formula & system & functional & remark & core-level Hf 4f7/2 binding-energy shift (relative to the substrate's own line) [eV] \\
\hline
amorphous HfO2 with 6.7 F per nm² & Hf atom (bonded to 3 N and 5 C, and to F of the surface) of intact adsorbed HfCp(NMe2)3, coverage 0.84 per nm² & HSE06 ΔSCF on r2SCAN+rVV10 geometries & its lab check passed, but had no case like this; one small patch, and a learned potential made the glass; the surface is metastable, as it has a lower form; less sure for a transition metal in a compound & 0.18 \\